DFT results

When monoclinic Mo2SiSe2S4 (P21/m, monoclinic) is calculated with HSE06, the computed E_gap is 0.89 eV. We ran HSE06 on rhombohedral GaLuO3 (R-3, rhombohedral) and found that its computed E_gap is 5.62 eV. When hexagonal HfTl2Si3O9 (P63/m, hexagonal) is calculated with DD-r2SCANH with spin-orbit coupling, the computed E_gap is 5.59 eV. We ran HSE06 on AlSb (F-43m) and found that its computed E_gap is 1.78 eV. Experimentally, it has a band gap of 1.6 eV (300 K). We ran DD-r2SCANH with spin-orbit coupling on tetragonal AuZnCuI4 (I-4, tetragonal) and found that its computed E_gap is 2.76 eV. When Al8Hf3N12 (P31m) is calculated with HSE06, the computed E_gap is 2.72 eV. When Rb2BaSnTe4 (P21212) is calculated with HSE06, the computed E_gap is 1.72 eV. We ran HSE06 on monoclinic NdAsO3 (P21/m, monoclinic) (remark: 4f levels left out) and found that its computed E_gap is 3.90 eV. We ran r2SCAN+rVV10 on Ba8AgP5 (P1) and found that its computed E_gap is 0.97 eV. When rhombohedral SnGe7Te8 (R3m, rhombohedral) is calculated with HSE06, the computed E_gap is 0.55 eV. We ran r2SCAN+U on monoclinic W2V2O11 (P21/c, monoclinic) and found that its computed E_gap is 1.91 eV. We ran DD-r2SCANH with spin-orbit coupling on hexagonal Mo2Ga3Se7 (P-6, hexagonal) and found that its computed E_gap is 1.93 eV.